We ran PET-OMat-S (machine-learned potential) on monoclinic GeSb2S2Te2 (Cm, no. 8) and found that its frequency of the lowest Γ-point optical mode (negative values denote imaginary frequencies) is -142.0 cm⁻¹.
When cubic Sc3AlN4 (P-43m, no. 215) (+1.5% uniaxial strain parallel to [110]) is calculated with B3LYP, the calculated minimum vertical band gap is 4.074 eV.
We ran MACE-MPA-0 (machine-learned potential) on HfTiSi4 (Amm2) (+1% uniaxial strain along [100]) and found that its E(ε) − E(0) is 1.288 meV atom⁻¹ and its uniaxial stress (tension positive) is 2.707 GPa.
When orthorhombic YScGaN3 (Imm2, no. 44) (in the YScInN3 lattice) is calculated with LDA, the mean NN distance is 2.207 Å and the mean Ga-site bond distance (CN = 6) is 2.306 Å.
When orthorhombic Si2GeSn (Pmm2, no. 25) (+3% uniaxial strain parallel to [001]) is calculated with PET-OMAD-S (machine-learned potential), the mean atomic volume is 24.1 Å³/atom.
We ran PBEsol on rhombohedral Ba4HfO6 (R-3c, no. 167) (ε_biax = -0.5% in the (0001) plane) and found that its calculated band-gap energy is 3.05 eV.
When BiSb3Si4O14 (R-3m) is calculated with PBE (remark: doubtful), the harmonic average of the effective mass of holes over crystal directions is 2.273 mₑ.
When monoclinic YGaAl2N4 (Pm, no. 6) is calculated with PBE, the electron band mass is 0.26 mₑ.